Computed values

Crystal	Case	Functional	Remark	Core-level F 1s binding-energy shift (relative to F bonded to C in gaseous C4F6, F-C 1.31 Å) [eV]
pristine monoclinic HfO$_2$(001)	F atom (in C4F4; bonded to C; F-C 1.30 Å) of reacted hexafluorobutadiene (split into C4F4 (on Hf and O) and 2 × F (on Hf)), areal coverage of 0.95 per square nanometer	PBEsol ΔSCF on r2SCAN+rVV10 geometries	not checked against measurements; the surface is metastable, as it has a lower form; other products may be lower	-0.82